Compound & Space group & System & Functional & Result \\
\hline
Mo2WN3 & C2/m & -2.4% [001] uniaxial strain & DFT (PBEsol) & maximum first-shell W–neighbour separation r_max 2.148 Å; strain averaged over the two transverse directions 0.718 % \\
ordered W0.5Mo0.5O2 & Cmmm & -1.5% [010] uniaxial strain & DFT (PBE) & maximum first-shell W–neighbour separation r_max 2.027 Å; strain averaged over the two transverse directions 0.267 % \\
MnWO4 & P2/c & +4.5% biaxial strain in the (100) plane & DFT (PBEsol) & maximum first-shell W–neighbour separation r_max 2.155 Å; strain component in the direction normal to (100) -4.313 % \\
MoW2Si4Ge2 & C2 & -2.4% (001) biaxial strain & DFT (PBE) & maximum first-shell W–neighbour separation r_max 2.674 Å; strain component in the direction normal to (001) 1.731 % \\
Al12WNbTa2 & Pmmm & pressurized to 10 GPa & DFT (PBEsol) & maximum first-shell W–neighbour separation r_max 2.786 Å; volume strain ε_V -6.070 % \\
WNbO4 & Cmmm & +3.6% (001) biaxial strain & DFT (PBEsol) & maximum first-shell W–neighbour separation r_max 2.051 Å; strain component in the direction normal to (001) -2.167 % \\
WGeSi & Cm & +0.8% uniaxial strain along [001] & DFT (PBEsol) & maximum first-shell W–neighbour separation r_max 2.732 Å; strain averaged over the two transverse directions -0.147 % \\
NbW2Mo & Cmm2 & - & DFT (PBEsol) & maximum first-shell W–neighbour separation r_max 3.217 Å \\
Mo2W2SeS7 & Cm & +1% (100) biaxial strain & PBE+D3(BJ) & maximum first-shell W–neighbour separation r_max 2.535 Å; strain component in the direction normal to (100) -0.342 % \\
Mo2WSi6 & C222 & -0.75% (010) biaxial strain & DFT (PBEsol) & maximum first-shell W–neighbour separation r_max 2.670 Å; strain component in the direction normal to (010) 0.383 % \\
ordered W0.75Mo0.25Si2 & P2/m & -1.2% (010) biaxial strain & DFT (PBEsol) & maximum first-shell W–neighbour separation r_max 2.608 Å; strain component in the direction normal to (010) 0.427 % \\
ordered W0.5Mo0.5Ni & Pmm2 & +1.6% (100) biaxial strain & DFT (PBEsol) & maximum first-shell W–neighbour separation r_max 2.743 Å; strain component in the direction normal to (100) -1.126 % \\
MoW3S2Se6 & Pm & +1.5% [010] uniaxial strain & PBE+D3(BJ) & maximum first-shell W–neighbour separation r_max 2.545 Å; strain averaged over the two transverse directions -0.262 % \\
ordered W0.5Mo0.5N & C2/m & +1.6% [010] uniaxial strain & DFT (PBEsol) & maximum first-shell W–neighbour separation r_max 2.181 Å; strain averaged over the two transverse directions -0.388 % \\
AgW2 & Fmmm & +0.75% [100] uniaxial strain & DFT (PBE) & maximum first-shell W–neighbour separation r_max 3.266 Å; strain averaged over the two transverse directions -0.330 % \\
WSSe & Cm & -1.6% (100) biaxial strain & PBE+D3(BJ) & maximum first-shell W–neighbour separation r_max 2.528 Å; strain component in the direction normal to (100) 0.600 % \\
MoW2O9 & Cmmm & - & DFT (PBEsol) & maximum first-shell W–neighbour separation r_max 1.904 Å \\
MoW2Si6 & C2/m & +0.5% (001) biaxial strain & DFT (PBEsol) & maximum first-shell W–neighbour separation r_max 2.626 Å; strain component in the direction normal to (001) -0.175 % \\
ordered WSe1.5S0.5 & Cm & +0.8% (001) biaxial strain & r2SCAN+D3(BJ) & maximum first-shell W–neighbour separation r_max 2.539 Å; strain component in the direction normal to (001) -0.446 % \\
WMoS3Se & Cm & +3% biaxial strain in the (100) plane & PBE+D3(BJ) & maximum first-shell W–neighbour separation r_max 2.544 Å; strain component in the direction normal to (100) -1.540 % \\
ordered W0.6Mo0.4 & Fmmm & -2% (001) biaxial strain & DFT (PBEsol) & maximum first-shell W–neighbour separation r_max 2.749 Å; strain component in the direction normal to (001) 1.679 % \\
Mo3WSe2Te6 & Cm & -1.5% [010] uniaxial strain & rev-vdW-DF2 & maximum first-shell W–neighbour separation r_max 2.732 Å; strain averaged over the two transverse directions 0.291 % \\
Cr2W2ZrHf & Imm2 & +0.8% [010] uniaxial strain & DFT (PBEsol) & maximum first-shell W–neighbour separation r_max 2.657 Å; strain averaged over the two transverse directions -0.268 % \\
WMo7N8 & Cm & at 9 GPa & DFT (PBE) & maximum first-shell W–neighbour separation r_max 2.164 Å; volume strain ε_V -2.563 % \\